Crystal  Space group  System  Theory  Result
trigonal LaLuO3  P3m1, no. 156  -  GGA-PBEsol  volume 14 Å³ per atom
CdTe  -  thin (10-10)-oriented layer, thickness ~12 Å, S replacing the outermost Te atoms  revTPSS  electron affinity 4.2 eV